Calculated properties

With GGA-PBEsol, we obtain for 1T-PtTe2 ((10-10)-plane biaxial strain: -1.5%) a lowest optical phonon at the zone centre (negative if imaginary) of 105.3 cm⁻¹. With PET-OMat-S+D3(BJ) (machine-learned potential), we obtain for rhombohedral AlScCl6 [R3, No. 146] a lowest optical phonon at the zone centre (negative if imaginary) of 94.26 cm⁻¹. Calculations on monoclinic PtNi3GeSi3 [Pm, No. 6] with PET-OMat-S (machine-learned potential) yield a lowest optical phonon at the zone centre (negative if imaginary) of 105.2 cm⁻¹. Calculations on S [P3121] with GGA-PBE (remark: doubtful: it relaxed to a cell whose proportions differ from the given one's by over 8%) yield a lowest optical phonon at the zone centre (negative if imaginary) of 70.68 cm⁻¹. Calculations on HfTiF8 [P2] with SevenNet-l3i5+D3(BJ) (machine-learned potential) yield a lowest optical phonon at the zone centre (negative if imaginary) of 52.29 cm⁻¹. Calculations on orthorhombic SbB7N8 [Amm2, No. 38] with GFN1-xTB (tight binding) yield a lowest optical phonon at the zone centre (negative if imaginary) of -567.2 cm⁻¹. Calculations on tetragonal In2AlSb3 [I-4m2, No. 119] ((001)-plane biaxial strain: +1%) with PET-OMat-S (machine-learned potential) yield a lowest optical phonon at the zone centre (negative if imaginary) of 39.69 cm⁻¹. With GGA-PBEsol, we obtain for CoNiSi4 [P4/mmm] (-4.5% biaxial strain in the (001) plane, other dimensions held) a lowest optical phonon at the zone centre (negative if imaginary) of 222.2 cm⁻¹. With MACE-MPA-0 (machine-learned potential), we obtain for InAlO3 [R3m] (-2.25% biaxial strain in the (10-10) plane, other dimensions held) a lowest optical phonon at the zone centre (negative if imaginary) of 183.3 cm⁻¹. With DFT-LDA, we obtain for rhombohedral BiSbSeTe2 [R3m, No. 160] a lowest optical phonon at the zone centre (negative if imaginary) of 47.48 cm⁻¹. Calculations on trigonal MgBe2P2 [P-3m1, No. 164] with PET-OMat-S (machine-learned potential) yield a lowest optical phonon at the zone centre (negative if imaginary) of 159.6 cm⁻¹. With GGA-PBEsol, we obtain for cubic ScAgO3 [Pm-3m, No. 221] a lowest optical phonon at the zone centre (negative if imaginary) of -286.6 cm⁻¹.